| Compound | Symmetry | Case | Theory | Result |
|---|---|---|---|---|
| tin(II) oxide(10$\bar{1}$1) surface | P31c | - | r2SCAN+rVV10 | surface energy 0.5 J m⁻² |
| Ni2B | Fm-3m | spin-orbit: if heavy | phonons alone in r2SCAN, at 300 K | r2SCAN electron-phonon resistivity at room temperature, SOC-corrected where applicable 5.69 μΩ cm; electron λ$_{mfp}$ (300 K, r2SCAN, any SOC correction applied) 17.1 nm |
| Ra$_{3}$SiO | Pnma | - | r2SCAN | magnetic moment per atom 0.0 μB per atom |
| Sc$_{3}$As$_{2}$Se | Immm | - | r2SCAN | transport spin polarization (negative if minority spins dominate) 0.00 %; minimum directional plasma frequency 3.69 eV; highest Drude plasma frequency along any direction 4.28 eV; product of bulk resistivity and electron mean free path 20.4 10⁻¹⁶ Ω m²; ρλ along the best axis 18.6 10⁻¹⁶ Ω m²; resistivity times electron mean free path along the axis where the product is largest 23.7 10⁻¹⁶ Ω m² |